First-principles data

* HfN [P-6m2]: SevenNet-0 (machine-learned potential) elastic-constant Debye temperature T_D 411.0 K [observed: HfN (B1, Fm-3m): Debye temperature 421 K (calorimetric, computed per mole of metal atoms only, low-temperature specific heat)]
* ordered Hf₀.₄Zr₀.₆O₂ [I4/mmm, tetragonal], biaxial ε_∥ = +2.25%, (001) plane: r²SCAN electron effective mass m* 0.94 m_0